First-principles data

When a free-standing (001) film of 6 cation layers cut from polar orthorhombic (Pca21) ZrO2 (polar axis c, 1×2 cell, with 2 × (OH⁻ added on the positive face and H⁺ added on the negative face), doped with 1 Sn for Zr per 53 Å² cell, dopants in the outermost cation layer at the polarization's negative face) is calculated with one-shot HSE06 on r2SCAN+rVV10 orbitals and geometries (remark: not checked against measurements), the solution energy (taking up rutile SnO2 and giving off monoclinic ZrO2) is 0.237 eV per Sn.